DFT results

| Compound | Space group | Functional | Result |
|---|---|---|---|
| CaH2F4 | Fddd, #70 | r²SCAN | rms displacement at 298 K (Ca, a) 0.092 Å; rms displacement at 298 K (Ca, b) 0.093 Å; rms displacement at 298 K (Ca, c) 0.108 Å; rms displacement at 298 K (H, a) 0.142 Å; rms displacement at 298 K (H, b) 0.157 Å; rms displacement at 298 K (H, c) 0.163 Å |
| CuDy3GeS7 | P63, #173 | r²SCAN | rms displacement at 298 K (S, c) 0.094 Å; rms displacement at 298 K (S, perpendicular to c) 0.085 Å |
| SrAu2Te2 | P-3m1 | r2SCAN+rVV10 | rms displacement at 298 K (Sr, c) 0.114 Å; rms displacement at 298 K (Sr, perpendicular to c) 0.114 Å; rms displacement at 298 K (Au, c) 0.171 Å; rms displacement at 298 K (Au, perpendicular to c) 0.129 Å; rms displacement at 298 K (Te, c) 0.160 Å; rms displacement at 298 K (Te, perpendicular to c) 0.108 Å |
| Li2MoO6Te | P21/c, #14 | r²SCAN | rms displacement at 298 K (Te, a) 0.074 Å; rms displacement at 298 K (Te, b) 0.084 Å; rms displacement at 298 K (Te, c) 0.084 Å; rms displacement at 298 K (O, a) 0.100 Å; rms displacement at 298 K (O, b) 0.109 Å; rms displacement at 298 K (O, c) 0.105 Å |
| NiMn2Ti3P6O24 | R3, #146 | r2SCAN+U | rms displacement at 298 K (Ni, c) 0.068 Å; rms displacement at 298 K (Ni, perpendicular to c) 0.075 Å; rms displacement at 298 K (Mn, c) 0.069 Å; rms displacement at 298 K (Mn, perpendicular to c) 0.111 Å; rms displacement at 298 K (Ti, c) 0.061 Å; rms displacement at 298 K (Ti, perpendicular to c) 0.068 Å |
| Ca2GeO4 | Pnma | r²SCAN | rms displacement at 298 K (Ca, a) 0.088 Å; rms displacement at 298 K (Ca, b) 0.080 Å; rms displacement at 298 K (Ca, c) 0.081 Å; rms displacement at 298 K (Ge, a) 0.075 Å; rms displacement at 298 K (Ge, b) 0.073 Å; rms displacement at 298 K (Ge, c) 0.061 Å |
| double perovskite WCuSr2O6 | - | r²SCAN | rms displacement at 298 K (Sr, c) 0.102 Å; rms displacement at 298 K (Sr, perpendicular to c) 0.085 Å; rms displacement at 298 K (Cu, c) 0.095 Å; rms displacement at 298 K (Cu, perpendicular to c) 0.061 Å; rms displacement at 298 K (W, c) 0.071 Å; rms displacement at 298 K (W, perpendicular to c) 0.057 Å |
| BaBr2·2H2O | C2/c, #15 | r²SCAN | rms displacement at 298 K (H, a) 0.195 Å; rms displacement at 298 K (H, b) 0.202 Å; rms displacement at 298 K (H, c) 0.216 Å; rms displacement at 298 K (Br, a) 0.135 Å; rms displacement at 298 K (Br, b) 0.139 Å; rms displacement at 298 K (Br, c) 0.162 Å |